We ran r²SCANh on wolframite-type O4WZn and found that its theoretical maximum bandgap in the neighbourhood of the Fermi energy is 4.215 eV and its theoretical E_gap (HOMO-LUMO) is 4.215 eV.

We ran evGW@r²SCAN on Ga substituting for Al (site 2 of 3) in InAl3B2As6 [P1] (1 in 6) and found that its theoretical maximum bandgap in the neighbourhood of the Fermi energy is 0.552 eV and its theoretical E_gap (HOMO-LUMO) is 0.552 eV.

We ran vdW-DF2 on Si substituting for Ga (site 1 of 3) in InGa5P4As2 [C222] (1 in 10) and found that its theoretical maximum bandgap in the neighbourhood of the Fermi energy is 0.683 eV and its theoretical E_gap (HOMO-LUMO) is 0.000 eV.

When CoHfF6 [R-3] is calculated with MN12-SX (remark: doubtful), the theoretical maximum bandgap in the neighbourhood of the Fermi energy is 4.298 eV and the theoretical E_gap (HOMO-LUMO) is 4.298 eV.

When CoCrLa2O6 [R-3, rhombohedral] is calculated with r2SCAN (remark: doubtful: the moment doesn't fit the electron count, so bands are partly filled on this k-mesh), the theoretical maximum bandgap in the neighbourhood of the Fermi energy is 1.425 eV and the theoretical E_gap (HOMO-LUMO) is 0.000 eV.

We ran r2SCAN on Pb at the In position in AlGa2InP4 [Pmm2, orthorhombic] (substitution level 1/4) and found that its theoretical maximum bandgap in the neighbourhood of the Fermi energy is 0.762 eV and its theoretical E_gap (HOMO-LUMO) is 0.000 eV.

When Fe at the Si position in wurtz-stannite Cu2HgSe4Si (substitution level 1/4) is calculated with M05-2X, the theoretical maximum bandgap in the neighbourhood of the Fermi energy is 1.941 eV, the theoretical E_gap (HOMO-LUMO) is 0.000 eV, the net spin magnetization integrated over the cell is 4 μ_B and the largest single-site spin moment (m_max) is 3.996 μ_B.

When AlNbO4 [P2/c, monoclinic] is calculated with HSE06, the theoretical maximum bandgap in the neighbourhood of the Fermi energy is 4.753 eV and the theoretical E_gap (HOMO-LUMO) is 4.753 eV.

We ran r2SCAN on a neutral Br vacancy in CsSrBiBr6 [P312] (27-atom cell) and found that its theoretical maximum bandgap in the neighbourhood of the Fermi energy is 1.791 eV and its theoretical E_gap (HOMO-LUMO) is 1.385 eV.

We ran HSE06 on a neutral Al vacancy (site 1 of 2) in InGaAl2N4 [P-42c] (32-atom cell) (remark: doubtful) and found that its theoretical maximum bandgap in the neighbourhood of the Fermi energy is 0.689 eV.

When F at the O position (site 5 of 7) in BaO14P4V2 [P-1, triclinic] (substitution level 1/28) is calculated with HSE06 (remark: doubtful), the theoretical maximum bandgap in the neighbourhood of the Fermi energy is 2.009 eV.

We ran GW (G₀W₀@r²SCAN) on CaO6Sn2Sr [Pmn2_1, orthorhombic] and found that its theoretical maximum bandgap in the neighbourhood of the Fermi energy is 4.259 eV and its theoretical E_gap (HOMO-LUMO) is 4.259 eV.